First-principles data

PBEsol with a finer k-mesh on r²SCAN+rVV10 geometries predicts that a shorted capacitor of wurtzite Al0.67Sc0.33N (0001) between Pt(111) electrodes (8 cation planes thick, ordered alloy with zigzag chains of the rarer cation, fcc Pt strained to fit the film, abrupt single-domain model, polarized from bottom to top, with one added N atom in the layer of cation plane 5 from the bottom, one per 55 Å², neutral cell) (remark: not checked against measurements) has an uncorrected formation energy of the extra N referenced to N2 at 0 K of 2.94 eV.